HSE06 gives rhombohedral intermetallic Sc4Pd2CuGa in R-3m a DOS within ~0.4 eV of E_F of 0.473 states/eV per atom. HISS predicts that hexagonal InBiO2 (indium bismuth oxide) in P6_3/mmc has a theoretical energy band gap of 0.00 eV.